Simulation summary

Crystal, Functional, Remark, Result
orthorhombic Si2CN4(100)/zinc-blende AlSb(110), r²SCAN+rVV10 with HSE06 band edges, -, valence band step from the substrate to the film -2.21 eV; conduction band step from the substrate to the film 2.01 eV
film of MoNi on ZrO2, r2SCAN, a learned potential made the glass; this method failed a lab check: effective work function on HfO₂, EWF 4.20 eV
hexagonal WN(0001) on top of hexagonal La(0001), r²SCAN+rVV10, -, separation work 4.91 J/m²; minimum interfacial distance 2.29 Å; contact potential difference 3.78 eV
"fcc Al(100) on a monoclinic HfZrO4(001) [ferroelectric hafnia (100)] substrate, coincidence cell 3", r²SCAN+rVV10 with HSE06 band edges, this method failed a lab check: a barrier's change between two metals on one substrate, Schottky barrier to the conduction band 1.11 eV; Schottky barrier to the valence band 4.61 eV
hexagonal C(0001) on top of rhombohedral CaPdF6(01-12), r²SCAN+rVV10, this method failed a lab check: work of separation, separation work 0.258 J/m²
Pt(110)–ML WSe2 interface, r²SCAN+rVV10, -, work per unit area to rigidly separate the interface 1.52 J/m²; monolayer–substrate separation 2.32 Å; work function Φ of the contact 5.36 eV; vacuum-level shift ΔE_vac upon sheet adsorption -0.910 eV
"rhombohedral Sb(0001) on top of cubic TbHg(110), coincidence cell 3", r²SCAN+rVV10, -, separation work 1.23 J/m²; minimum interfacial distance 2.84 Å; contact potential difference 0.710 eV
fcc Al(111) on top of MAX-phase Zr2InN(0001), r²SCAN+rVV10, -, separation work 3.51 J/m²; minimum interfacial distance 2.77 Å; contact potential difference -0.412 eV